Computed values

* ZB GaAs, N$_{As}$–Sn$_{Ga}$ pair, charge 0, spin 1/2, about C3v symmetry, nucleus: As with 4 Ga at 2.46 Å, 8.27 Å from the atom with the most spin, mean of 3 alike: DD-PBE0 on HSE06 geometries (remark: a mean over unlike nuclei or directions; the isotropic part lacks core polarization) isotropic part of the ⁷⁵As hyperfine interaction 56.4 MHz, b(⁷⁵As) (anisotropic hf term, A∥ = a + 2b) 4.84 MHz